Compound & Space group & System & Theory & Result \\
\hline
AgCu3In4Te8 & P1 & Ni substituting for Cu (site 1 of 3), 1 in 6 & r2SCAN meta-GGA & cell parameter a 6.293 Å; unit-cell parameter b 7.719 Å; unit-cell parameter c 11.76 Å; mean dopant–neighbour distance over the 4 closest atoms 2.558 Å; volumetric strain based on volume per atom -0.207 % \\
TaCo2 & Fd-3m & Cr substituting for Co, 1 in 16 & GGA-PBEsol & cell parameter a 6.655 Å; mean dopant–neighbour distance over the 6 closest atoms 2.314 Å; volumetric strain based on volume per atom 0.523 % \\
Cd$_{3}$STe$_{2}$ & Imm2 & Cl$_{S}$ center, 1-in-5 replacement & r2SCAN meta-GGA & cell parameter a 4.546 Å; unit-cell parameter b 13.54 Å; unit-cell parameter c 6.311 Å; mean dopant–neighbour distance over the 4 closest atoms 2.840 Å; volumetric strain based on volume per atom 2.332 % \\
Y2Ir3Ga & P63/mmc & - & r2SCAN meta-GGA & cell parameter a 5.531 Å; unit-cell parameter c 8.074 Å \\